Calculated properties

CaBe2Ge2-type CeNi2As2(100) surface, 4.2 Å film by optPBE-vdW → density of electronic states g(E) within roughly 0.2 eV on either side of the Fermi level 1.722 states/eV per atom
LaCo2AsN (Cmcm), (100) surface, 7.5 Å film by r²SCAN → density of electronic states g(E) within roughly 0.2 eV on either side of the Fermi level 0.509 states/eV per atom, DOS spin polarization near E_F -38.94 %, largest atomic spin magnetic moment 1.427 Bohr magnetons
TiAu9 (C2/m), (010) surface, 4.0 Å film by r²SCAN (remark: doubtful) → density of electronic states g(E) within roughly 0.2 eV on either side of the Fermi level 0.476 states/eV per atom
Au5Cu2 (C2/c), (001) surface, 10.9 Å film by r2SCAN+SOC (remark: doubtful: the cells may differ in a second way, such as a distortion that only some of them made, so their differences needn't come from the stated change) → density of electronic states g(E) within roughly 0.2 eV on either side of the Fermi level 0.277 states/eV per atom